Task: estimate the HSE result for rhombohedral ordered Mg0.4Hg0.2Zn0.4Te (space group R3m, No. 160) (+4.5% shear strain between [0001] and [11-20]).
Answer: computed band gap 1.4 eV

Task: estimate the HSE06+D3 result for tetragonal H (space group I4/mmm, No. 139) (at 1 GPa) (remark: doubtful: two programs disagree under rVV10).
Answer: computed band gap 9.9 eV
Measurements on H2 (solid, P63/mmc) at ambient pressure find a band gap of 15.0 eV (solid molecular hydrogen).

Q: What does HSEsol give for orthorhombic C1 V1 (space group Cmcm, No. 63)?
A: The computed band gap is 0.0 eV.
Experimentally, C1 V1 (NaCl type, Fm-3m) has a band gap of 0 eV (a metal, no gap).

Q: What does GGA-PBEsol give for Hf2ZrTi6CN2 (space group Cm)?
A: The computed band gap is 0.0 eV.